Computed values

Q: What does r²SCAN+rVV10 give for the Pt(111)/polar orthorhombic hafnia-type HfO2(110) interface?
A: The spacing is 2.12 Å.

Q: What does DFT (r2SCAN) give for Mn on amorphous ZrO2 (remark: a learned potential made the glass; this method failed a lab check: effective work function on HfO₂)?
A: The effective work function is 4.20 eV.

Task: estimate the r²SCAN+rVV10 result for a Nb5Se4(100) [I4/m]/HgF2(111) [Fm-3m] junction.
Answer: shortest distance across 1.96 Å and interface dipole -1.84 eV

Task: estimate the r²SCAN+rVV10 with HSE06 band edges result for a RbLuS2(10-11) [R-3m]/Si(100) [Fd-3m] heterostructure.
Answer: valence offset (film less substrate) -1.72 eV and conduction offset (film less substrate) 0.394 eV